Q: What does PBEsol give for wolfram (space group Im-3m) ([110] compression with full transverse and shear relaxation) (remark: not checked against measurements)?
A: The first-peak true compressive stress of the perfect crystal is 38.6 GPa and the engineering compressive strain at the ideal compressive strength is 11.2 %.

Q: What does transition-state theory on ωB97M-V//r2SCAN+rVV10 give for the reaction O-H* + WCl5 → O-WCl4* + HCl on amorphous HfO2 with 6.7 OH per nm² (1.19 nm² cell, gas at 10 Pa) (remark: not checked against measurements; one patch of a glass that a learned potential made; other bonds change too; with estimated vibrations)?
A: The Arrhenius activation energy for product desorption into the gas phase at 250 °C is 0.41 eV and the decadic logarithm of the rate constant for release of the gaseous product from the surface in s⁻¹ at 250 °C is 12.9.

Task: estimate the HSE06 result for interstitial oxygen in amorphous InGaZnO4 quenched at 3 K/ps (at a site where it rests at charge 0 as a peroxide ion, with O bonded to In at 2.19 Å, In at 2.22 Å, Zn at 2.26 Å, and O bonded to Ga at 2.10 Å, Zn at 2.11 Å, Fermi level at the conduction band minimum, against ½O2) (remark: a learned potential made the glass; not checked against measurements, and a related check on crystals missed; a single hole may be bound too weakly; one site in one model).
Answer: E_form, charge state -1 0.23 eV

Task: estimate the HSE06 (partly with r2SCAN force constants) + T-matrix and Boltzmann transport result for As on O's site in wurtzite BeO (space group P63mc) (charge -1, no free-carrier scattering, averaged over directions) (remark: the same calculation in r2SCAN missed its lab check on dopants that give free carriers; the defect's scattering is probably a little low; the change in the bonds probably reaches beyond the atoms calculated).
Answer: lattice contribution to the thermal conductivity at 300 K with 1 × 10¹⁷ defects per cm³ 381 W m⁻¹ K⁻¹, 300 K lattice thermal conductivity at a defect density of 1E18 cm-3 372 W m⁻¹ K⁻¹, κ_lat(300 K) at a defect concentration of 1×10¹⁹ cm⁻³ 309 W m⁻¹ K⁻¹, lattice heat conductivity for 1 × 10²⁰ defects per cubic centimetre at 300 K 140 W m⁻¹ K⁻¹ and lattice thermal conductivity at 300 K for a defect concentration of 1 × 10²¹ cm⁻³ 38.0 W m⁻¹ K⁻¹

Task: estimate the rev-vdW-DF2 result for the conversion of adsorbed Al(C2H5)3 and adsorbed ScI3 into adsorbed Al(C2H5)3I and adsorbed ScI2 on Al/Sc-terminated Al3Sc(111) (remark: this method missed its lab check).
Answer: activation barrier with respect to the separately adsorbed reactants 1.32 eV

Q: What does PBE0-D3(BJ)//ωB97X-D3(BJ) give for the gas-phase dissociative ionization e⁻ + InCl(NEtMe) → InCl + NEtMe⁺ (rearranged) + 2 e⁻ (remark: not checked against measurements)?
A: The 0 K thermochemical threshold energy is 5.80 eV.

Q: What does r2SCAN+rVV10 give for (3-aminopropyl)triethoxysilane adsorbed on bare Co(0001) (coverage 0.68 × 10¹⁴ cm⁻², molecular state) (remark: at best metastable, as a reacted form is lower in r2SCAN+rVV10)?
A: The shortest bond from adsorbate O to surface Co is 2.25 Å, the shortest bond from adsorbate N to surface Co is 2.12 Å, the largest Δr(C–O) upon adsorption is 0.024 Å, the largest Δr(Si–O) upon adsorption is 0.015 Å and the largest Δr(C–N) upon adsorption is 0.012 Å.

Task: estimate the rev-vdW-DF2//r2SCAN+rVV10 result for the reaction N-H* + MoO2Br2 → N-MoO2Br* + HBr on AlN(0001) with three NH2 and one NH3 per four surface Al atoms (surface cell area 1.00 nm²) (remark: not checked against measurements; the polar slab has an unscreened field).
Answer: reaction energy from the separated reactants to the separated products 0.35 eV

Q: What does RPBE//rev-vdW-DF2 give for TiH(NH2) adsorbed on N/Ti-terminated TiN(100) (remark: the same calculation in rev-vdW-DF2 missed its lab check)?
A: The formation energy relative to Ti(s) and NH3(g) is 0.04 eV.

Task: estimate the PW6B95-D3(BJ)//ωB97X-D3(BJ) result for the reactant complex of the gas-phase reaction Hf(CH3O)3Cp + Si(OH)(CH3)(OSiH3)2 → Hf(OSi(CH3)(OSiH3)2)(CH3O)2Cp + CH3OH (singlet; second reactant: a molecular model of a silanol beside a methyl; surface modeled: a low-k organosilicate) (remark: not checked against measurements).
Answer: enthalpy relative to the separated reactants at 298 K -62.5 kJ mol⁻¹

Q: What does LDA give for bilayer PtS2 stacked AbC AcB with one layer rotated in plane by 180° (bottom-up stacking notation, uppercase anions, clamped-ion calculation with symmetric dual-gate doping and 300 K carriers, vacuum potentials extrapolated to the plane halfway between the outermost atoms and taken as top minus bottom) (remark: the same calculation in r2SCAN+rVV10 missed its lab check)?
A: The electrostatic potential step Δφ at a 2D electron density of 3×10¹³ cm⁻² is 111.0 mV.

Q: What does PBEsol give for anti-site disordering in moly disilicide (space group I4/mmm) (long-range order parameter S = 0.76, with 1 fully ordered and 0 fully disordered)?
A: The typical spacing from one molybdenum atom to the closest other molybdenum atom is 3.00 Å, the typical distance d(Mo–Si) to the closest Si atom is 2.53 Å and the typical spacing from one silicon atom to the closest other silicon atom is 2.52 Å.

Task: estimate the RPBE//rev-vdW-DF2 result for the reaction SiH2Br* → SiHBr* + H* on Si-terminated C54-TiSi2(111) (remark: not checked against measurements).
Answer: reaction energy at infinite separation of the adsorbed species -0.21 eV

Q: What does a collision-limit estimate on ωB97M-V//PBE0-D3(BJ) give for the gas-phase reaction MoI5 → MoI4 + I (remark: not checked against measurements; unsure, as CCSD(T) disagrees)?
A: The upper limit of log10 k∞ (k∞ in s⁻¹) at 200 °C is 12.9.

Q: What does ωB97X-D3(BJ) give for gaseous InHBr⁻ (singlet, anion of: bromohydridoindium)?
A: The ZPVE is 0.120 eV.

Task: estimate the PBE0-D3(BJ)//ωB97X-D3(BJ) result for gaseous SiHFCl2 (name: dichlorofluorosilane) (remark: not checked against measurements).
Answer: vertical detachment energy of the anion 2.67 eV